Calculated properties

| Compound | Space group | System | Functional | Volume [Å³/atom] |
|---|---|---|---|---|
| ScSnTe | P4/nmm, #129 | +1% biaxial strain in the (001) plane | DFT-r2SCAN | 25.6 |